Simulation summary

Task: estimate the HSE06 result for AlSbO4 (aluminum antimonate) in P-421m.
Answer: theoretical smallest direct gap 3.72 eV

Task: estimate the r2SCAN result for the (112) surface of HfZrIr2Sb2 in P-4m2.
Answer: WF 4.10 eV

Task: estimate the r2SCAN result for Ba8Hf8O23(O2) in Pmmm.
Answer: magnetization M 0.00 Bohr magnetons per atom

Task: estimate the r2SCAN result for Zn4TeSe2S in I-42m (remark: no self-trapped carrier was found).
Answer: STH binding energy 0.00 eV

Task: estimate the r²SCANh result for Fe2W2MoO12 in Pbcn.
Answer: largest atom-resolved magnetic moment 4.03 μ_B, saturation magnetization 0.00 T and min(E_non-FM) − E_FM -9 meV per magnetic atom

Q: What does r²SCAN+rVV10 give for the (10-10) surface of La3Os4Ir2 in P-3m1?
A: The surface formation energy is 1.97 J/m2.

Task: estimate the r²SCAN+U+rVV10 result for Cs2Y2Ti3O10 in C2/c.
Answer: K_0 78 GPa

Q: What does HSE06 give for Pb2Os2O7 in Fd-3m?
A: The theoretical electronic band gap is 0.18 eV.

Task: estimate the r2SCAN result for Mg2RhCu3 in P63/mmc.
Answer: K_0 117 GPa

Task: estimate the r²SCAN+rVV10 result for CuAu2TaTe4(100) in P-42m.
Answer: ionization potential 4.68 eV

Task: estimate the the study of a defect (r²SCAN+rVV10, against HSE06's band edges) result for H at an interstitial site (H(i)) in CdBe4Te5 in Cmc21.
Answer: energy of formation of the defect with the Fermi energy at the gap centre, in the growth limit that favours it 1.42 eV

Q: What does TASK give for MgZnAl2O5 in P3m1?
A: The theoretical difference between the minimum direct gap and the fundamental gap with the TASK functional is 0.00 eV.

Q: What does r2SCAN give for NiTa2O6 (nickel tantalate) in P42/mnm?
A: The density is 8.45 g/cm³, the ΔE vs. competing phases is -32 meV atom⁻¹ and the cohesion energy is 6.87 eV atom⁻¹.

Q: What does the study of a defect in HSE06 (on r²SCAN+rVV10's structures) give for F substituting for O (F(O)) in Li2Ge2O5 (lithium digermanate) in Ccc2?
A: The HSE06 donor transition level of the dopant below the conduction-band minimum is 1.31 eV, the E_A − E_VBM of the defect (HSE06) is 4.05 eV and the deepest defect transition level measured from the nearer of the VBM and CBM (HSE06) is 1.31 eV.

Q: What does HSE06 give for CuAl4P7 in I41/a?
A: The theoretical electronic band gap is 1.37 eV.

Q: What does r2SCAN give for KMn3Sb4 in P-3m1?
A: The atomic volume is 25.6 Å3/atom.